DFT results

Formula & Space group & Case & measured & Functional & Remark & Result \\
\hline
BiTlCd$_4$As$_4$ & No. 10 & - & - & r2SCAN+rVV10 & - & formation energy -0.09 eV/atom \\
HfFe2Pd5 & I4/mmm & - & - & r2SCAN & the crystal is unstable & energy given off on taking up solid S 1.62 eV per S atom \\
zinc aluminum selenide & No. 8 & - & - & r2SCAN & - & net magnetic moment 0.00 μB/atom \\
TmSc3O6 & F-43m & - & - & r2SCAN & 4f levels left out & calculated least direct gap 3.39 eV \\
Zn$_3$Cr$_3$C & No. 227 & - & - & r2SCAN & - & volume 12.1 Å³/atom \\
Cu$_3$W & No. 147 & - & - & r2SCAN & - & formation energy 0.07 eV/atom \\
MnVY$_2$C$_3$ & No. 8 & - & - & r2SCAN & - & net magnetic moment 0.00 μB/atom \\
GaAlZrO5 & P21/c & no spin & - & r2SCAN+U & - & formation energy -3.14 eV/atom \\
MoNi2Cu & I4/mmm & - & - & r2SCAN & - & volume 11.9 Å³/atom \\
HfGaN & No. 6 & - & - & r2SCAN & - & net magnetic moment 0.00 μB/atom \\
ZnCoZr$_3$ & No. 36 & - & - & r2SCAN & the magnetic order is undecided & net magnetic moment 0.00 μB/atom \\
V$_4$SrO$_9$ & No. 85 & - & - & r2SCAN+U & - & formation energy -2.65 eV/atom \\
MoBr$_4$Cl & No. 2 & - & - & r2SCAN+U+rVV10 & not an altermagnet & spin polarisation of a current along its best direction 0.00 %; largest altermagnetic splitting 0.00 eV; mean altermagnetic splitting 0.000 eV \\
vanadyl molybdate & No. 85 & (001) facet & - & r2SCAN & - & surface energy 0.20 J/m2 \\
Be$_2$CuP$_2$N$_5$ & No. 5 & - & - & r2SCAN & - & volume 8.5 Å³/atom \\
Li2FeP4O12 & C2 & - & - & HSE06 & - & calculated least direct gap 4.33 eV; density 3.02 g/cm³; energy above competing phases 15 meV/atom \\
MgAuAl2 & Cmcm & - & - & r2SCAN & - & formation energy -0.40 eV/atom \\
CoCuO$_2$ & No. 199 & - & - & r2SCAN+U & - & net magnetic moment 0.00 μB/atom \\
TiHfSbSe$_6$ & No. 10 & - & - & r2SCAN+rVV10 & - & formation energy -1.00 eV/atom \\
AgAu(OH)2 & P-1 & - & - & r2SCAN+rVV10 & - & calculated least direct gap 1.95 eV \\
barium antimonate & No. 162 & (0001) facet & - & r2SCAN & may be polar & surface energy 2.11 J/m2 \\
Co4NiIr5 & P2/c & - & - & r2SCAN & - & bulk modulus 278 GPa \\
NiTeO$_4$ & No. 113 & - & - & r2SCAN+U & - & net magnetic moment 0.00 μB/atom \\
cubic BaCl2 & Fm-3m & - & BaCl2 (Pnma): cohesive energy = 4.42 eV per atom (heats of formation); BaCl2 (orthorhombic, Pnma): density = 3.86 g/cm³ (298 K) & r2SCAN & - & density 3.50 g/cm³; cohesive energy 4.50 eV/atom \\
LiMnP & Pnma & - & - & HSE06 & - & calculated band gap 1.49 eV \\
Sr2SnWO6 & P-62c & - & - & r2SCAN & - & density 7.24 g/cm³; energy above competing phases 191 meV/atom; cohesive energy 5.67 eV/atom \\
PdTaBO6 & P-1 & - & - & r2SCAN & - & net magnetic moment 0.00 μB/atom \\
HfIn$_2$GeTe$_6$ & No. 147 & - & - & r2SCAN+rVV10 & - & calculated band gap 0.37 eV \\
Ni$_2$O$_5$S & No. 141 & transition: Néel & - & HSE06 fit to orders & - & Curie-Weiss temperature by the fit to orders in HSE06 11 K \\
Zn$_2$Ag$_2$SiO$_5$ & No. 14 & - & - & r2SCAN & - & volume 14.4 Å³/atom \\
HgLiNaGe & No. 2 & start: HSE06 & - & G0W0@HSE06 with spin-orbit coupling & - & margin of the class by G0W0 0.07 eV; inversion energy by G0W0 (negative if inverted) 0.07 eV; lasting inversion energy by G0W0 0.07 eV \\
PrCu3ScTc3O12 & R-3 & transition: Curie & - & HSE06 fit to orders, Monte Carlo & - & Curie temperature by the fit to orders in HSE06 196 K \\